Computed values

HSE12s run on cubic PtAu7 [Fm-3m], neutral point defect Au(Pt), 32-atom cell finished: N(E) within ~0.4 eV of E_F = 0.211 states/eV per atom
DFT-PBEsol run on tetragonal Ca2Pt4GaSn3 [P-4m2] finished: N(E) within ~0.4 eV of E_F = 0.487 states/eV per atom
r²SCAN+rVV10+SOC run on monoclinic Zr7C2N5 [C2/m], neutral point defect H(i), 42-atom cell finished: N(E) within ~0.4 eV of E_F = 0.276 states/eV per atom
DFT-PBEsol run on tetragonal Hf4ZnGa [P4/mcc], point defect Cd(Ga), 1 in 4 finished: N(E) within ~0.4 eV of E_F = 0.972 states/eV per atom
DFT-r2SCAN run on tetragonal Zr4ZnGa [P4/mcc], neutral point defect Zn(Zr), 24-atom cell (remark: doubtful: the average over energy may be far from the value at the Fermi level itself, and can even change the other way) finished: N(E) within ~0.4 eV of E_F = 0.985 states/eV per atom
r²SCAN+rVV10 run on Mo3VSe8 [P-6m2], Cr substituting for Mo (site 2 of 2), 1 in 9 (remark: doubtful) finished: N(E) within ~0.4 eV of E_F = 0.125 states/eV per atom, spin polarisation near the Fermi level = -26.65 %, total magnetic moment per cell = 2.991 μB, largest local spin magnetic moment μ_spin = 1.754 μB
DFT (LDA) run on tetragonal Mo4Al3 [I4/mmm] finished: N(E) within ~0.4 eV of E_F = 0.549 states/eV per atom
DFT-r2SCAN run on tetragonal YCuIn5 [P4/mmm], neutral point defect In(Cu), 28-atom cell finished: N(E) within ~0.4 eV of E_F = 0.356 states/eV per atom